Simulation summary

tetragonal HfZrCN (P4/mmm) by DFT-PBE -> formation energy per atom -1.41 eV atom⁻¹
LuAsO3 (R-3c) by DFT-r2SCAN -> formation energy per atom -2.15 eV atom⁻¹